Relaxed structures from a DFT study of interstitial O near the interface of amorphous HfO2 on amorphous In2O3

They can include metastable forms and reference structures, such as a clean host or a free molecule. Learned potentials proposed many of the starting structures, and made any amorphous part.

A periodic cell (Hf40In52O159, charge +1, net moment 1 μB), relaxed in HSE06:
251
Lattice="11 0 0 0 11 0 0 0 26.2338" pbc="T T T"
O 10.872 9.507 0.028
Hf 7.73 8.107 0.239
O 9.53 7.152 0.273
O 5.784 9.44 0.314
Hf 5.64 5.474 0.37
O -0.001 4.554 0.472
In 1.822 5.666 0.521
O 3.925 6.405 0.514
In 9.818 0.234 0.618
O 1.054 0.867 0.57
O 7.737 0.858 0.741
O 2.729 3.671 0.998
O 2.707 9.746 1.082
In 4.14 8.306 1.263
In 5.742 0.337 1.411
In 0.788 2.885 1.416
O 3.806 1.29 1.62
O 6.636 7.046 1.627
O 8.673 9.326 1.694
O 9.931 1.947 1.901
In 10.768 8.339 1.898
O 1.556 7.257 1.991
In 7.976 2.839 2.054
O 5.617 4.589 2.151
In 2.127 0.177 2.459
O 6.147 2.014 2.64
In 4.226 3.077 2.718
O 8.373 4.688 3.017
O 1.121 4.818 2.959
O 0.252 10.169 3.125
O 1.405 1.98 3.304
O 4.228 7.633 3.261
O 5.697 10.23 3.285
In 6.674 5.879 3.425
In 7.506 9.193 3.354
In 10.237 5.311 3.626
In 2.426 6.471 3.691
O 10.128 7.412 3.729
In 10.329 1.413 3.916
O 8.303 1.995 4.107
O 3.556 4.54 4.216
O 7.265 7.543 4.471
O 2.722 10.594 4.508
In 6.411 0.968 4.56
O 4.405 2.026 4.653
O 10.484 3.41 4.705
In 1.621 3.632 4.697
In 4.285 9.094 4.77
O 7.943 10.412 4.961
In 0.886 9.631 5.098
O 2.305 8.017 5.23
O 6.564 4.979 5.391
In 8.438 3.565 5.548
In 9.067 7.513 5.587
O 10.715 0.474 5.707
O 1.344 5.562 5.672
In 4.92 3.722 5.798
O 9.383 5.496 5.777
In 3.253 0.927 6.126
O 6.777 2.381 6.215
O 5.115 10.698 6.163
O 1.844 2.662 6.529
O 4.773 7.873 6.477
O 10.449 8.886 6.501
In 9.003 10.533 6.682
In 2.861 6.6 6.791
In 6.193 6.353 7.057
In 10.877 5.041 7.18
O 4.371 5.197 7.223
O 7.776 7.787 7.187
O 4.269 2.387 7.425
O 9.709 3.154 7.417
In 0.346 1.556 7.531
O 1.911 10.978 7.498
In 6.029 1.337 7.811
In 5.639 9.331 7.865
O 7.397 10.717 8.081
O 2.181 8.115 8.244
O 1.776 5.256 8.271
O 10.117 0.061 8.408
In 2.953 3.556 8.523
O 10.421 6.727 8.496
O 7.389 5.164 8.612
In 0.149 9.103 8.628
O 3.175 8.814 8.7
O 4.704 0.002 8.93
In 8.312 7.153 9.126
O 6.006 7.662 9.06
In 8.675 3.415 9.317
O 1.518 2.113 9.377
In 2.608 0.199 9.519
O 6.639 2.387 9.527
O 10.508 4.216 9.823
O 9.436 8.88 9.791
In 0.764 5.847 9.968
In 8.563 10.798 10.038
In 6.029 4.489 10.109
O 4.045 4.12 10.174
O 1.255 9.829 10.335
O 9.284 1.77 10.627
In 5.546 0.817 10.752
O 6.587 9.992 10.833
In 0.322 2.776 11.111
In 5.62 7.965 11.115
O 7.903 7.254 11.199
O 3.472 7.385 11.213
O 3.572 0.925 11.269
O 7.807 4.239 11.271
O 0.403 7.142 11.49
O 1.63 4.722 11.594
O 5.696 5.878 11.671
In 9.618 8.252 11.899
In 1.92 8.591 11.896
In 3.643 5.383 11.962
O 8.898 10.259 12.136
O 6.626 1.23 12.424
In 8.227 2.571 12.416
In 7.622 5.822 12.733
O 1.085 1.718 12.785
O 10.19 3.653 12.806
In 3.142 2.092 12.918
O 4.369 3.682 13.116
In 0.175 5.479 13.069
O 5.747 8.639 13.137
In 6.988 10.286 13.14
O 0.136 9.021 13.321
O 9.452 6.734 13.44
O 3.063 9.079 13.533
In 10.101 10.761 13.75
O 9.224 1.599 14.006
O 7.146 3.451 14.152
O 3.948 6.082 14.158
O 1.421 4.1 14.327
O 3.662 0.977 14.572
Hf 0.122 2.636 14.559
O 6.685 5.976 14.566
Hf 4.467 8.097 14.715
O 8.764 9.305 14.703
Hf 5.353 4.303 14.806
O 0.783 6.525 14.784
In 2.206 10.454 14.788
O 6.864 0.324 15.108
O 0.468 0.547 15.135
Hf 10.439 7.987 15.217
Hf 2.408 5.522 15.546
Hf 7.908 2.212 15.612
O 9.64 3.608 15.641
O 1.164 8.907 15.742
O 6.153 8.407 15.782
O 3.553 3.857 15.921
O 3.82 9.764 16.063
Hf 4.894 0.618 16.198
O 5.868 2.595 16.251
O 9.188 6.51 16.279
O 3.315 7.221 16.326
Hf 7.109 6.822 16.439
Hf 8.033 10.056 16.509
O 9.115 0.803 16.557
O 0.885 2.441 16.581
O 5.668 5.341 16.695
O 9.996 9.331 16.932
Hf 9.359 4.712 17.281
Hf 0.068 0.792 17.416
O 1.731 5.066 17.388
Hf 2.255 8.568 17.382
O 7.998 3.218 17.472
O 6.225 10.719 17.472
O 3.622 1.166 17.617
Hf 2.543 3.132 17.649
O 7.761 8.364 17.747
O 1.466 10.431 17.927
Hf 6.207 3.982 18.005
O 0.647 7.494 18.099
O 7.61 5.604 18.239
O 4.373 3.429 18.563
O 10.587 4.454 18.773
O 8.457 10.367 18.823
O 1.473 1.701 18.95
Hf 9.924 8.615 18.852
O 10.054 1.568 19.038
Hf 6.546 9.681 19.134
O 3.169 9.077 19.186
Hf 2.9 0.174 19.389
Hf 1.184 5.836 19.351
O 5.808 7.854 19.385
O 2.111 3.909 19.642
O 3.107 6.306 19.565
O 9 7.209 19.909
O 4.955 10.745 19.917
Hf 0.216 2.943 20.136
O 6.104 4.463 20.08
Hf 7.113 6.397 20.215
O 10.475 9.922 20.267
Hf 8.931 0.589 20.441
Hf 4.071 3.666 20.533
Hf 3.996 7.693 20.502
O 7.198 1.798 20.622
O 0.436 7.45 20.599
O 3.641 1.704 20.807
O 7.177 10.239 21.068
O 0.257 4.915 21.172
O 1.905 10.759 21.221
O 9.586 2.464 21.35
O 8.403 5.132 21.286
Hf 5.623 0.774 21.549
O 5.448 6.662 21.489
Hf 0.823 9.101 21.733
Hf 7.418 3.497 21.85
Hf 9.876 6.531 21.838
O 1.08 2.479 22.002
O 3.181 4.715 21.985
O 7.78 7.573 22.028
O 2.747 8.095 22.026
O 5.357 2.851 22.152
O 9.316 0.114 22.391
O 9.993 8.511 22.641
O 4.251 10.928 22.742
Hf 2.481 1.085 22.815
Hf 8.036 9.551 22.901
Hf 1.307 4.453 23.004
O 0.688 6.48 23.138
O 6.425 4.802 23.19
Hf 10.229 1.787 23.287
Hf 6.409 6.827 23.368
O 6.772 0.325 23.534
O 8.204 2.774 23.517
Hf 4.414 4.407 23.634
O 6.137 8.855 23.638
O 0.828 0.606 23.841
O 3.002 2.826 23.827
O 1.126 9.045 23.826
O 9.292 6.243 23.922
O 4.497 6.458 23.922
O 10.766 3.647 24.023
Hf 2.581 7.322 23.987
O 2.477 5.224 24.506
Hf 5.016 10.314 24.549
Hf 10.458 7.865 24.688
O 8.574 8.996 24.807
O 3.158 0.463 24.868
O 3.483 8.927 24.943
O 9.361 1.123 25.023
Hf 7.44 1.769 25.11
In 9.444 4.727 25.357
O 6.86 6.579 25.383
O 5.008 3.889 25.515
Hf 1.738 10.172 25.515
O 5.501 1.113 25.613
O 1.242 7.316 25.577
In 3.584 2.254 25.891
O 7.87 3.595 26.209

A periodic cell (Hf40In52O159), relaxed in HSE06:
251
Lattice="11 0 0 0 11 0 0 0 26.2338" pbc="T T T"
O 10.882 9.496 0.037
Hf 7.739 8.117 0.238
Hf 5.575 5.524 0.34
O 9.525 7.158 0.277
O 5.788 9.466 0.294
O 10.999 4.538 0.406
O 3.872 6.465 0.509
In 9.833 0.239 0.617
O 1.054 0.851 0.578
In 1.788 5.681 0.573
O 7.743 0.853 0.724
O 2.719 3.68 0.992
O 2.73 9.712 1.102
In 4.224 8.322 1.349
In 5.737 0.362 1.399
In 0.771 2.902 1.44
O 3.788 1.291 1.603
O 6.556 7.108 1.605
O 8.67 9.356 1.675
O 9.924 1.949 1.911
In 10.747 8.35 1.932
In 7.971 2.85 2.035
O 5.558 4.652 2.121
O 1.506 7.224 2.066
In 2.118 0.161 2.465
O 6.131 2.055 2.591
In 4.207 3.11 2.671
O 1.005 4.747 2.894
O 8.265 4.681 3.078
O 0.256 10.154 3.157
O 1.381 1.959 3.312
O 4.247 7.602 3.321
O 5.695 10.254 3.259
In 6.559 5.951 3.43
In 7.532 9.257 3.356
In 10.166 5.338 3.615
O 9.953 7.415 3.669
In 2.395 6.455 3.761
In 10.312 1.412 3.944
O 8.278 1.984 4.072
O 3.475 4.558 4.167
In 6.397 0.993 4.55
O 7.134 7.628 4.457
O 2.758 10.584 4.49
O 4.431 2.118 4.589
O 10.42 3.418 4.75
In 1.553 3.649 4.674
In 4.266 9.071 4.835
O 7.946 10.454 4.975
O 2.293 7.989 5.238
In 0.874 9.603 5.155
O 6.418 5.09 5.406
In 8.321 3.604 5.46
O 1.226 5.606 5.576
In 8.906 7.522 5.594
O 10.734 0.495 5.738
O 9.231 5.505 5.681
In 4.82 3.818 5.788
In 3.305 1.008 5.98
O 6.728 2.451 6.184
O 5.162 10.816 6.153
O 1.837 2.554 6.406
O 10.301 8.829 6.419
O 4.678 8.019 6.622
In 9.046 10.529 6.695
In 10.735 5.006 7.048
In 2.592 6.728 6.982
In 6.009 6.398 7.149
O 4.173 5.284 7.21
O 7.598 7.86 7.195
O 1.769 9.83 7.196
O 4.263 2.436 7.397
O 9.648 3.142 7.442
In 0.29 1.664 7.536
O 2.084 0.173 7.568
In 6.021 1.381 7.794
In 5.754 9.376 7.883
O 1.536 4.915 8.13
O 7.443 10.789 8.09
O 10.216 0.064 8.403
O 10.109 6.477 8.405
In 2.979 3.581 8.531
O 7.275 5.164 8.611
In 0.308 9.033 8.614
O 1.714 7.515 8.658
O 4.715 10.992 8.971
In 8.254 7.15 9.1
O 5.941 7.683 9.11
In 8.693 3.486 9.347
O 1.538 2.118 9.374
O 6.63 2.395 9.537
In 2.688 0.322 9.687
O 9.527 8.852 9.723
In 0.755 5.945 9.782
O 10.457 4.291 10.007
In 8.683 10.806 10.005
O 4.044 4.166 10.173
In 6.029 4.476 10.16
O 1.415 9.883 10.354
O 9.31 1.792 10.621
In 5.652 0.829 10.772
O 6.672 9.999 10.835
In 0.37 2.841 11.119
O 7.911 7.288 11.194
In 5.657 7.983 11.157
O 3.697 1.06 11.343
O 7.811 4.242 11.302
O 3.565 7.413 11.291
O 1.665 4.76 11.54
O 0.429 7.14 11.458
O 5.727 5.88 11.713
In 9.667 8.25 11.841
In 1.968 8.566 11.863
In 3.656 5.406 11.96
O 8.996 10.264 12.091
In 8.29 2.58 12.426
O 6.714 1.22 12.464
In 7.655 5.847 12.733
O 1.101 1.715 12.768
O 10.221 3.674 12.867
In 3.141 2.167 12.994
In 0.221 5.503 12.983
O 4.423 3.714 13.125
In 7.091 10.276 13.143
O 5.797 8.671 13.169
O 0.177 9.011 13.317
O 9.483 6.759 13.421
O 3.091 9.075 13.537
In 10.177 10.776 13.711
O 9.265 1.592 14.021
O 7.188 3.459 14.177
O 3.985 6.095 14.179
O 1.511 4.07 14.286
O 3.668 0.995 14.604
Hf 0.156 2.657 14.556
O 6.724 5.99 14.577
Hf 4.5 8.109 14.716
O 8.776 9.347 14.664
Hf 5.397 4.321 14.81
O 0.794 6.489 14.761
In 2.234 10.443 14.787
O 6.89 0.337 15.131
O 0.508 0.556 15.136
Hf 10.458 7.977 15.166
Hf 2.436 5.523 15.533
Hf 7.938 2.207 15.619
O 9.684 3.602 15.664
O 1.182 8.886 15.734
O 6.189 8.416 15.801
O 3.59 3.866 15.929
O 3.848 9.766 16.068
Hf 4.923 0.623 16.202
O 5.898 2.598 16.268
O 9.206 6.508 16.271
O 3.334 7.223 16.332
Hf 7.134 6.822 16.45
Hf 8.055 10.054 16.499
O 9.148 0.794 16.569
O 0.926 2.454 16.581
O 5.697 5.346 16.707
O 9.999 9.289 16.897
Hf 9.387 4.717 17.283
Hf 0.103 0.809 17.406
O 1.758 5.072 17.384
Hf 2.266 8.561 17.38
O 8.03 3.219 17.48
O 6.247 10.714 17.481
O 3.655 1.165 17.632
Hf 2.577 3.142 17.647
O 7.787 8.361 17.766
O 1.484 10.433 17.911
Hf 6.238 3.979 18.008
O 0.665 7.495 18.119
O 7.638 5.603 18.249
O 4.403 3.432 18.567
O 10.616 4.454 18.775
Hf 9.924 8.612 18.829
O 8.484 10.366 18.813
O 1.5 1.7 18.948
O 10.083 1.565 19.036
Hf 6.569 9.671 19.132
O 3.176 9.069 19.19
Hf 2.922 0.168 19.384
Hf 1.209 5.836 19.358
O 5.827 7.846 19.391
O 2.138 3.907 19.641
O 3.133 6.304 19.576
O 9.033 7.198 19.909
O 4.97 10.721 19.927
Hf 0.243 2.939 20.134
O 6.13 4.458 20.089
Hf 7.135 6.395 20.221
O 10.493 9.903 20.259
Hf 8.955 0.583 20.43
Hf 4.095 3.657 20.534
Hf 4.015 7.694 20.513
O 7.217 1.788 20.614
O 0.475 7.432 20.627
O 3.666 1.695 20.799
O 7.202 10.232 21.059
O 0.283 4.908 21.174
O 1.924 10.748 21.22
O 9.605 2.457 21.342
O 8.426 5.126 21.29
O 5.465 6.658 21.501
Hf 5.643 0.763 21.55
Hf 0.841 9.092 21.739
Hf 7.438 3.488 21.842
Hf 9.9 6.524 21.84
O 1.105 2.469 21.992
O 3.205 4.708 21.983
O 7.798 7.571 22.018
O 2.769 8.079 22.045
O 5.378 2.84 22.152
O 9.334 0.104 22.379
O 10.009 8.505 22.644
O 4.265 10.928 22.742
Hf 2.492 1.071 22.816
Hf 8.051 9.545 22.894
Hf 1.328 4.445 23.005
O 6.446 4.79 23.188
O 0.686 6.463 23.165
Hf 10.244 1.772 23.279
Hf 6.443 6.816 23.374
O 6.789 0.313 23.518
O 8.221 2.766 23.51
Hf 4.432 4.399 23.632
O 6.151 8.845 23.631
O 0.837 0.592 23.827
O 3.013 2.818 23.823
O 1.136 9.029 23.837
O 9.278 6.245 23.915
O 10.773 3.637 23.991
O 4.535 6.442 23.96
Hf 2.6 7.308 24.012
O 2.499 5.218 24.495
Hf 5.024 10.303 24.551
Hf 10.467 7.857 24.698
O 8.581 8.993 24.802
O 3.157 0.451 24.874
O 3.497 8.929 24.925
O 9.376 1.107 25.01
Hf 7.451 1.756 25.103
In 9.437 4.702 25.313
O 6.879 6.573 25.39
O 4.997 3.898 25.522
Hf 1.76 10.141 25.538
O 5.503 1.124 25.588
O 1.254 7.318 25.597
In 3.571 2.252 25.886
O 7.893 3.569 26.189

A periodic cell (Hf40In52O159), relaxed in HSE06:
251
Lattice="11 0 0 0 11 0 0 0 26.2338" pbc="T T T"
O 10.883 9.491 0.045
Hf 7.728 8.129 0.231
Hf 5.507 5.555 0.321
O 9.51 7.158 0.279
O 5.795 9.484 0.264
O 10.988 4.544 0.426
O 3.821 6.506 0.538
In 9.832 0.238 0.606
O 1.054 0.845 0.576
In 1.76 5.704 0.644
O 7.741 0.835 0.711
O 2.713 3.69 0.991
O 2.756 9.704 1.114
In 5.726 0.373 1.374
In 0.774 2.894 1.426
In 4.279 8.338 1.421
O 3.776 1.301 1.599
O 6.462 7.195 1.621
O 8.657 9.335 1.686
O 9.907 1.96 1.885
In 7.955 2.88 2.009
In 10.717 8.367 1.952
O 5.546 4.67 2.098
O 1.466 7.249 2.115
In 2.115 0.158 2.465
O 6.122 2.062 2.565
In 4.201 3.115 2.669
O 1.028 4.759 2.908
O 8.289 4.755 2.936
O 0.234 10.179 3.154
O 5.635 10.23 3.203
O 1.362 1.959 3.298
In 7.46 9.23 3.331
In 6.578 5.938 3.408
O 4.191 7.597 3.387
In 10.164 5.322 3.589
O 9.974 7.407 3.697
In 2.349 6.477 3.817
In 10.267 1.432 3.905
O 8.245 2.07 4.058
O 3.474 4.532 4.183
In 6.393 1.005 4.527
O 7.136 7.603 4.46
O 2.721 10.595 4.502
O 4.444 2.099 4.594
O 10.433 3.425 4.74
In 1.563 3.61 4.686
In 4.23 9.087 4.865
O 7.917 10.476 4.898
In 0.826 9.66 5.162
O 2.236 8.051 5.316
O 6.454 5.058 5.387
In 8.346 3.588 5.537
O 1.283 5.578 5.6
In 8.926 7.514 5.581
O 10.558 0.524 5.701
O 9.256 5.497 5.675
In 4.833 3.813 5.784
In 3.346 0.969 6.011
O 5.2 10.77 6.105
O 6.738 2.426 6.205
O 1.805 2.405 6.402
O 10.283 8.863 6.44
O 4.655 7.998 6.638
In 8.94 10.511 6.676
In 2.635 6.736 7.004
In 10.759 5.014 7.056
In 6.034 6.4 7.119
O 4.211 5.285 7.206
O 7.614 7.851 7.175
O 1.345 10.456 7.242
O 4.266 2.443 7.394
O 9.638 3.164 7.433
In 0.216 1.591 7.5
O 2.72 10.632 7.607
In 6.037 1.406 7.83
In 5.696 9.394 7.884
O 1.583 4.939 8.14
O 7.388 10.761 8.085
O 10.061 0.107 8.414
O 10.11 6.462 8.418
In 2.962 3.534 8.554
O 7.284 5.177 8.606
O 1.686 7.597 8.604
In 0.273 9.097 8.609
O 4.794 0.044 9.016
In 8.25 7.166 9.095
O 5.954 7.712 9.109
O 1.529 2.02 9.3
In 8.707 3.502 9.361
O 6.66 2.419 9.56
In 2.729 0.281 9.685
O 9.516 8.855 9.728
In 0.768 5.972 9.772
O 10.513 4.26 9.964
In 8.639 10.809 10.023
O 4.051 4.144 10.172
In 6.035 4.493 10.15
O 1.391 9.899 10.366
O 9.313 1.806 10.647
In 5.656 0.87 10.818
O 6.673 10.025 10.875
In 0.36 2.8 11.105
O 7.906 7.301 11.195
In 5.657 7.994 11.156
O 7.826 4.266 11.303
O 3.557 7.416 11.267
O 3.687 1.071 11.352
O 1.675 4.759 11.527
O 0.431 7.138 11.452
O 5.722 5.887 11.703
In 9.67 8.252 11.84
In 1.965 8.571 11.864
In 3.658 5.405 11.957
O 9.004 10.265 12.096
In 8.3 2.603 12.438
O 6.73 1.237 12.496
In 7.651 5.865 12.734
O 1.092 1.701 12.76
O 10.233 3.672 12.862
In 3.127 2.179 13.01
In 0.232 5.497 12.972
O 4.435 3.71 13.122
O 5.802 8.666 13.171
In 7.1 10.275 13.153
O 0.185 9.006 13.316
O 9.49 6.759 13.415
O 3.099 9.066 13.536
In 10.189 10.777 13.707
O 9.273 1.593 14.026
O 7.201 3.466 14.189
O 3.981 6.091 14.17
O 1.534 4.049 14.272
O 3.669 0.991 14.606
Hf 0.16 2.653 14.558
O 6.713 5.996 14.573
Hf 4.508 8.1 14.716
O 8.786 9.344 14.663
Hf 5.403 4.315 14.81
O 0.793 6.47 14.759
In 2.241 10.431 14.789
O 6.898 0.33 15.136
O 0.519 0.551 15.134
Hf 10.46 7.969 15.164
Hf 2.44 5.514 15.531
Hf 7.946 2.198 15.623
O 9.694 3.598 15.667
O 1.188 8.871 15.734
O 6.198 8.414 15.801
O 3.597 3.86 15.927
O 3.854 9.757 16.068
Hf 4.928 0.617 16.204
O 5.904 2.589 16.268
O 9.206 6.499 16.266
O 3.342 7.212 16.332
Hf 7.138 6.817 16.453
Hf 8.061 10.045 16.503
O 9.157 0.785 16.57
O 0.934 2.45 16.579
O 5.704 5.338 16.707
O 10 9.267 16.897
Hf 9.392 4.712 17.286
Hf 0.113 0.805 17.406
O 1.766 5.065 17.384
Hf 2.273 8.55 17.383
O 8.037 3.211 17.482
O 6.252 10.707 17.483
O 3.66 1.157 17.633
Hf 2.583 3.135 17.648
O 7.783 8.35 17.77
O 1.49 10.422 17.909
Hf 6.245 3.973 18.01
O 0.673 7.486 18.125
O 7.643 5.596 18.252
O 4.409 3.426 18.566
O 10.622 4.448 18.775
Hf 9.931 8.602 18.836
O 8.489 10.354 18.81
O 1.505 1.691 18.945
O 10.089 1.556 19.033
Hf 6.572 9.66 19.132
O 3.177 9.055 19.197
Hf 2.926 0.155 19.387
Hf 1.215 5.829 19.363
O 5.827 7.835 19.405
O 2.142 3.898 19.639
O 3.139 6.294 19.585
O 9.037 7.189 19.911
O 4.972 10.71 19.925
Hf 0.248 2.931 20.133
O 6.133 4.455 20.09
Hf 7.136 6.389 20.23
O 10.498 9.895 20.262
Hf 8.958 0.575 20.426
Hf 4.098 3.647 20.534
Hf 4.018 7.683 20.53
O 7.218 1.778 20.606
O 0.48 7.425 20.636
O 3.667 1.685 20.796
O 7.205 10.221 21.055
O 0.289 4.902 21.174
O 1.928 10.735 21.22
O 9.608 2.45 21.334
O 8.429 5.118 21.293
Hf 5.645 0.753 21.549
O 5.468 6.649 21.525
Hf 7.441 3.476 21.836
Hf 9.9 6.518 21.845
Hf 0.844 9.083 21.752
O 1.107 2.462 21.991
O 3.21 4.701 21.98
O 7.802 7.563 22.017
O 5.381 2.829 22.147
O 2.768 8.057 22.063
O 9.333 0.097 22.373
O 10.009 8.499 22.651
O 4.263 10.919 22.737
Hf 2.493 1.06 22.818
Hf 8.049 9.539 22.89
Hf 1.328 4.438 23.008
O 6.453 4.774 23.193
O 0.668 6.449 23.182
Hf 10.247 1.764 23.272
Hf 6.47 6.796 23.392
O 6.788 0.297 23.507
O 8.224 2.742 23.493
Hf 4.434 4.392 23.629
O 6.156 8.826 23.635
O 0.836 0.577 23.816
O 3.014 2.809 23.821
O 9.25 6.244 23.917
O 1.135 9.012 23.851
O 10.772 3.629 23.997
O 4.563 6.427 24.015
Hf 2.603 7.294 24.036
O 2.508 5.211 24.479
Hf 5.025 10.291 24.548
Hf 10.464 7.849 24.707
O 8.578 8.993 24.805
O 3.152 0.442 24.876
O 3.497 8.925 24.916
O 9.381 1.09 24.997
Hf 7.456 1.742 25.092
In 9.436 4.702 25.318
O 6.883 6.556 25.422
O 4.979 3.906 25.529
O 5.497 1.134 25.569
O 1.247 7.303 25.612
Hf 1.773 10.121 25.552
In 3.563 2.252 25.882
O 7.904 3.539 26.158

A periodic cell (Hf40In52O159, charge -1, net moment 1 μB), relaxed in HSE06:
251
Lattice="11 0 0 0 11 0 0 0 26.2338" pbc="T T T"
O 10.877 9.495 0.023
Hf 7.711 8.125 0.24
Hf 5.533 5.529 0.336
O 9.511 7.171 0.301
O 5.792 9.475 0.277
O 10.987 4.537 0.394
O 3.841 6.481 0.529
In 9.828 0.229 0.642
O 1.045 0.852 0.567
In 1.768 5.685 0.626
O 7.733 0.839 0.736
O 2.707 3.681 0.984
O 2.757 9.717 1.105
In 5.724 0.364 1.397
In 0.755 2.897 1.412
In 4.256 8.323 1.405
O 3.778 1.302 1.605
O 6.462 7.166 1.621
O 8.642 9.332 1.692
O 9.891 1.963 1.91
In 10.714 8.333 1.919
In 7.94 2.881 2.04
O 5.573 4.632 2.104
O 1.494 7.249 2.083
In 2.109 0.171 2.459
O 6.12 2.039 2.622
In 4.204 3.095 2.696
O 1.01 4.76 2.875
O 8.309 4.778 2.891
O 0.22 10.162 3.059
O 5.629 10.226 3.219
O 1.345 1.968 3.278
In 6.592 5.924 3.42
O 4.187 7.613 3.381
In 7.461 9.245 3.352
In 10.163 5.329 3.605
O 10.069 7.433 3.749
In 2.351 6.484 3.799
In 10.268 1.492 3.944
O 8.243 2.102 4.11
O 3.487 4.55 4.143
O 7.215 7.586 4.44
O 2.656 10.612 4.513
In 6.324 1.005 4.583
O 4.355 2.069 4.64
In 1.596 3.62 4.644
O 10.457 3.456 4.775
In 4.201 9.105 4.862
O 7.908 10.521 4.897
In 0.792 9.626 5.037
O 2.22 8.075 5.292
O 6.434 5.039 5.384
In 8.3 3.598 5.594
O 1.297 5.599 5.556
In 8.976 7.515 5.628
O 10.692 0.48 5.674
O 9.236 5.49 5.65
In 4.793 3.788 5.8
O 5.077 10.724 6.095
In 3.236 0.906 6.16
O 6.684 2.417 6.226
O 1.818 2.528 6.399
O 10.35 8.917 6.437
O 4.627 8.008 6.64
In 8.967 10.558 6.645
In 10.789 4.944 6.978
In 2.636 6.765 6.987
In 6.008 6.414 7.137
O 7.607 7.906 7.146
O 4.189 5.296 7.165
O 4.225 2.444 7.43
O 9.666 3.131 7.422
In 0.347 1.56 7.523
O 1.895 10.893 7.615
In 6.027 1.488 7.942
In 5.717 9.417 7.904
O 7.388 10.82 8.014
O 1.59 5.006 8.122
O 10.087 6.439 8.273
O 10.09 0.116 8.359
O 1.673 7.715 8.539
In 0.339 9.286 8.544
In 2.947 3.573 8.592
O 7.299 5.215 8.56
O 4.717 0.102 8.901
In 8.262 7.175 9.043
O 5.93 7.676 9.066
O 1.495 2.126 9.343
In 8.738 3.486 9.34
O 6.792 2.503 9.546
O 9.535 8.858 9.629
In 2.625 0.247 9.661
In 0.696 6.071 9.656
O 10.472 4.354 10.008
In 8.594 10.79 9.981
O 4.108 4.266 10.098
In 6.099 4.497 10.14
O 1.121 9.993 10.426
O 6.72 9.91 10.635
O 9.355 1.753 10.65
In 5.412 0.491 10.959
In 0.36 2.832 11.076
O 7.979 7.274 11.143
In 5.652 8.007 11.134
O 3.58 7.344 11.248
O 3.771 10.048 11.177
O 3.562 1.413 11.254
O 7.868 4.24 11.317
O 0.532 7.134 11.398
O 1.726 4.638 11.52
O 5.775 5.9 11.704
In 9.756 8.253 11.707
In 2.1 8.671 11.76
In 3.697 5.364 11.91
O 8.995 10.212 12.088
O 6.718 1.038 12.427
In 8.222 2.506 12.38
O 0.956 1.546 12.706
In 7.706 5.855 12.687
In 0.266 5.453 12.833
O 10.264 3.646 12.864
In 3.008 2.28 13.111
O 4.465 3.703 13.108
O 5.832 8.687 13.179
O 0.182 9.03 13.244
In 10.528 10.995 13.22
O 9.562 6.766 13.325
In 7.246 10.196 13.328
O 3.005 8.914 13.642
O 9.254 1.531 13.968
O 7.18 3.433 14.101
O 1.657 3.816 14.215
O 4.046 6.041 14.187
O 3.644 0.949 14.573
Hf 0.107 2.614 14.592
O 6.835 5.981 14.558
O 0.833 6.351 14.627
Hf 4.497 8.048 14.704
Hf 5.43 4.332 14.773
O 8.76 9.19 14.839
In 2.208 10.373 14.831
Hf 10.463 7.901 14.956
O 0.493 0.513 15.085
O 6.927 0.342 15.164
Hf 2.454 5.465 15.498
Hf 7.933 2.231 15.578
O 9.68 3.639 15.621
O 1.085 8.783 15.749
O 3.62 3.844 15.929
O 6.1 8.357 15.878
O 3.826 9.743 16.088
Hf 4.919 0.6 16.179
O 5.909 2.605 16.235
O 9.308 6.529 16.24
O 3.289 7.175 16.299
Hf 7.201 6.862 16.408
O 9.142 0.936 16.586
O 0.897 2.413 16.585
Hf 8.162 10.145 16.568
O 5.733 5.384 16.662
O 10.147 9.725 17.169
Hf 9.409 4.736 17.263
O 1.732 5.046 17.342
Hf 0.073 0.704 17.416
O 8.024 3.27 17.438
Hf 2.26 8.527 17.367
O 6.239 10.683 17.459
O 3.695 1.185 17.622
Hf 2.562 3.1 17.623
O 7.944 8.394 17.733
O 1.626 10.438 17.834
Hf 6.231 4.017 17.966
O 7.663 5.641 18.221
O 0.652 7.492 18.154
O 4.397 3.466 18.543
O 10.608 4.437 18.776
Hf 9.961 8.623 18.86
O 8.391 10.433 18.881
O 1.508 1.654 18.956
O 10.095 1.522 19.065
Hf 6.542 9.676 19.129
O 3.186 9.023 19.192
Hf 2.934 0.143 19.36
Hf 1.199 5.814 19.354
O 5.852 7.823 19.37
O 2.125 3.881 19.614
O 3.131 6.264 19.576
O 9.034 7.197 19.937
O 4.966 10.729 19.912
Hf 0.246 2.91 20.12
O 6.147 4.46 20.063
Hf 7.151 6.388 20.212
O 10.492 9.903 20.288
Hf 8.933 0.596 20.457
Hf 4.097 3.655 20.508
Hf 4.018 7.658 20.509
O 7.207 1.79 20.635
O 0.479 7.428 20.642
O 3.674 1.695 20.79
O 7.147 10.219 21.099
O 0.29 4.903 21.164
O 1.944 10.723 21.211
O 8.428 5.123 21.307
O 9.601 2.465 21.351
O 5.479 6.647 21.504
Hf 5.629 0.763 21.55
Hf 9.898 6.526 21.848
Hf 0.853 9.08 21.756
Hf 7.438 3.487 21.851
O 1.103 2.456 21.984
O 3.203 4.698 21.964
O 7.799 7.571 22.035
O 2.779 8.049 22.049
O 5.374 2.851 22.146
O 9.311 0.103 22.401
O 10.01 8.504 22.662
O 4.263 10.924 22.744
Hf 2.489 1.061 22.805
Hf 8.033 9.539 22.902
Hf 1.326 4.438 22.994
O 6.451 4.781 23.202
O 0.676 6.451 23.17
Hf 10.242 1.762 23.285
Hf 6.454 6.803 23.385
O 6.78 0.303 23.546
O 8.216 2.75 23.515
Hf 4.428 4.39 23.617
O 6.143 8.828 23.652
O 0.834 0.57 23.806
O 3.011 2.807 23.812
O 1.143 9.008 23.848
O 9.264 6.244 23.931
O 10.771 3.629 23.985
O 4.544 6.433 23.975
Hf 2.599 7.291 24.026
O 2.505 5.207 24.472
Hf 5.02 10.297 24.561
Hf 10.46 7.854 24.711
O 8.565 8.986 24.815
O 3.148 0.448 24.875
O 3.493 8.922 24.922
O 9.386 1.105 25.028
Hf 7.452 1.736 25.111
In 9.42 4.683 25.308
O 6.877 6.553 25.416
O 4.976 3.904 25.516
Hf 1.768 10.128 25.547
O 5.49 1.132 25.598
O 1.241 7.293 25.606
In 3.561 2.256 25.883
O 7.881 3.545 26.175
